DFT results

formula	space group	system	functional	remark	result
amorphous HfO2 with 6.7 OH per nm²	-	MoCl5 adsorbed on a full inhibitor layer of ethanol (bound by EtOH + OH* → C2H5O* + H2O; 5.9 per nm²), less one molecule per cell,, 1.19 nm² cell	rev-vdW-DF2//r2SCAN+rVV10	not checked against measurements; its electronic state is in doubt; one patch of a glass that a learned potential made; the adsorbed precursor has a lower state, perhaps behind a barrier	molecular adsorption energy (negative if bound) -0.62 eV
amorphous SiO_x (x = 1.5) in a supercell of composition Si44O66	-	reaction Si-Si + H2O → Si-OH + H-Si of one molecule with one Si-Si bond, lowest found in a search over such bonds	r2SCAN+rVV10	barely checked against measurements; the glass is a bond-switching model; probably about 0.2 eV too low, to judge by coupled cluster on molecules	E(TS) − E(free molecule) − E(empty glass) 0.97 eV
adsorbate-free Ru (0001) facet	-	surface Ru atom (bonded to 9 Ru, and to I of the adsorbate; level with the adsorbate-free surface's top heavy atom; one of 3 alike) beside reacted EtI (split into C2H5 (on Ru) and I (on Ru)), coverage 0.99 per nm²	r2SCAN on r2SCAN+rVV10 geometries	other products may be lower	atoms-in-molecules (AIM) charge on Ru in the ground state -0.01 e; q_Bader(Ru) with the core hole (hole charge included) -0.29 e
zinc-blende GaAs	F-43m	C on As's site next to interstitial H, charge 0, C3v symmetry, local vibrational mode: the 2nd highest of 4, a bend or wag of H across its bond to C, 2-fold degenerate	PBEsol at r2SCAN's lattice	-	harmonic vibrational frequency (64-site supercell, single k-point) 763 cm⁻¹
bare (111) face of copper	-	inhibitor layer of butanoic acid (bound by nPrCOOH → C4H7O2* + ½ H2), 1.48 nm² cell	RPBE//r2SCAN+rVV10	r2SCAN+rVV10 missed its lab check on layers' densities and losses	incremental reaction energy per molecule from 4 to 4.7 molecules per nm² -0.53 eV; incremental reaction energy per molecule from 4.7 to 5.4 molecules per nm² 1.32 eV; incremental reaction energy per molecule from 5.4 to 6.1 molecules per nm² 2.85 eV; incremental reaction energy per molecule from 6.1 to 6.7 molecules per nm² 3.61 eV
single Mo atom adsorbed on TiN(111) with a complete F overlayer at the bulk-continuation N sites	-	unreacted with the surface	RPBE	the same calculation in r2SCAN+rVV10 missed its lab check; rests on an intact structure that is metastable against reacting with the surface; an idealized termination	energy gain on adsorption of an isolated atom, E(slab) + E(free atom) − E(adatom/slab) 0.01 eV
underdense amorphous InGaZnO4 of density 5.24 g/cm³	-	Zn atom (with a share of the trapped electrons; neighbours O at 1.95, 1.99 and 2.03 Å; nearest metal Ga at 2.47 Å; 1.5 Å from the defect) at an O vacancy holding one H (charge -1; as H on metal; the missing O was bonded to 2 Ga and 1 Zn; nearest metals Zn at 1.5 Å, Ga at 1.7 Å, Ga at 2.1 Å, In at 3.3 Å and In at 3.8 Å)	LAK on r2SCAN geometries	such values missed their lab check; a learned potential made the glass; metals trap two of the electrons, and in HSE06 such forms are almost never as stable as charge +1	⁶⁷Zn quadrupole coupling constant (C_Q) 9.1 MHz; quadrupolar asymmetry 0.70
tungsten silicide (WSi2)	No. 139	Pt interstitial	optB86b-vdW on r2SCAN geometries	not checked against measurements; may not be converged with the cell's size	Pt defect formation energy (reference: elemental bulk Pt) 3.89 eV
monoclinic ZrO2	P21/c	As on O's site, charge +2, spin 1/2, on the O site with 3 Zr at a mean 2.09 Å, about C1 symmetry, nucleus: O with 4 Zr at 2.05 to 2.34 Å, 2.57 Å from the atom with the most spin	HSE06 hybrid DFT	this charge is never the stable one	isotropic hyperfine interaction with the oxygen-17 nucleus -13.6 MHz; axial component of the ¹⁷O hyperfine tensor, (A∥ − A_iso)/2 -3.61 MHz; ¹⁷O nuclear quadrupole coupling e²Qq/h -1.31 MHz; η_EFG 0.58; net spin within the atom's Voronoi cell 0.026 electrons; net s-electron spin within the atom's projector augmented-wave sphere 0.002 electrons
4-atom Ag nucleus on Ag(111) (homoepitaxy)	-	lowest form found, unreacted with the surface	r2SCAN+rVV10	this method missed its lab check	binding energy per atom relative to isolated adatoms (positive = bound) 0.24 eV; energy to remove one atom from the cluster as an isolated adatom 0.49 eV; excess energy per atom relative to the bulk metal 0.53 eV; Eb/n relative to isolated gas-phase atoms (positive = bound) 2.64 eV; fragmentation energy into adsorbed clusters of 2 and 2 atoms 0.69 eV
initially bare α-quartz SiO2(0001), closed by siloxane bridges, after replacing 1.4 O per nm² by 2 Cl each	-	1.44 nm² cell	r2SCAN+rVV10	a rebuilt layer, which a real surface needn't reach	mean atoms-in-molecules (AIM) charge by Bader partitioning for added Cl with Si coordination number 1 -0.78 e; r(Cl-Si), average bond length for added Cl atoms bonded to 1 Si 2.010 Å
Si	-	C interstitial, charge +1, spin 1/2, about C2v symmetry, nucleus: Si with 4 Si at 2.34 to 2.36 Å, 3.29 Å from the atom with the most spin, mean of 4 alike	r2SCAN on HSE06 geometries	-	net spin within the atom's Voronoi cell 0.036 electrons
two-atom system of uncharged Ti and Lu in free space	-	lowest electronic state found, relative to the separate atoms	scalar-relativistic PBE0	not checked against measurements	potential energy of interaction with the atoms 0.7 Å apart 609.6 eV; potential energy of interaction with the atoms 0.8 Å apart 354.3 eV; potential energy of interaction with the atoms 0.9 Å apart 210.2 eV; potential energy of interaction with the atoms 1 Å apart 128.3 eV; potential energy of interaction with the atoms 1.1 Å apart 80.11 eV; potential energy of interaction with the atoms 1.2 Å apart 50.86 eV
Pt	Fm-3m	free-standing 1.11 nm thick (110) film, 8 atomic layers, 300 K, current along [001]	PBEsol + non-self-consistent spin-orbit coupling	not checked against measurements	ballistic conductance per width G/W at -0.2 eV relative to the Fermi level 13.5 G₀/nm; ballistic conductance per width G/W at -0.1 eV relative to the Fermi level 13.0 G₀/nm; ballistic conductance per width G/W at +0.1 eV relative to the Fermi level 13.3 G₀/nm; ballistic conductance per width G/W at +0.2 eV relative to the Fermi level 12.5 G₀/nm
gaseous AgCl(N2)	-	name: chloro(dinitrogen)silver	binary-encounter-Bethe (BEB) theory on Hartree-Fock orbitals with an ωB97M-V threshold	not checked against measurements; Hartree-Fock's electronic state may differ from DFT's	electron-impact ionisation rate coefficient for Maxwellian electrons at kT = 2 eV 3.9e-16 m³/s; electron-impact ionisation rate coefficient for Maxwellian electrons at kT = 3 eV 2.8e-15 m³/s; electron-impact ionisation rate coefficient for Maxwellian electrons at kT = 5 eV 1.6e-14 m³/s; electron-impact ionisation rate coefficient for Maxwellian electrons at kT = 10 eV 7.9e-14 m³/s
β-Si3N4	No. 176	complex of a missing Si atom and an O interstitial, charge +3, spin 1/2, about C1 symmetry, nucleus: Si with 4 N at 1.72 to 1.83 Å, 2.74 Å from the atom with the most spin	r2SCAN on HSE06 geometries	the isotropic part lacks core polarization	Si-29 contact hyperfine constant -20.9 MHz; ²⁹Si dipolar hyperfine coupling T (A∥ = a_iso + 2T) -2.77 MHz